DFT results

Within r2SCAN, Fe6GeSb3 in #160 is found to have a cell volume per atom of 16.2 Å³ per atom.

Ca4Ni3O10 in #12 was studied in r2SCAN, where its cell volume per atom equals 11.9 Å³ per atom.

Within r2SCAN, La3Th2Ti2N8 in I4mm is found to have a cell volume per atom of 15.4 Å³ per atom.

Within r2SCAN+rVV10, BaSr4Te5 in #139 is found to have a cell volume per atom of 38.4 Å³ per atom.

AlSiS3 in #148 was studied in optB86b-vdW, where its cell volume per atom equals 19.3 Å³ per atom.

Mg2TiIr2 in #139 was studied in r2SCAN, where its cell volume per atom equals 15.9 Å³ per atom.

Within HSE06, LiZnAlSb2 in #115 is found to have a cell volume per atom of 24.4 Å³ per atom.

Within r2SCAN, Y3AsS3 in #214 is found to have a cell volume per atom of 25.8 Å³ per atom.

Within r2SCAN, TaNbC in P3m1 is found to have a cell volume per atom of 14.0 Å³ per atom.

Sr2CaGeI2 in #12 was studied in r2SCAN+rVV10, where its cell volume per atom equals 36.0 Å³ per atom.

BeBi in #51 was studied in optB86b-vdW, where its cell volume per atom equals 21.9 Å³ per atom.

Cd3Zn(SH)SeS2Cl in P21/m was studied in HSE06+D3, where its cell volume per atom equals 22.9 Å³ per atom.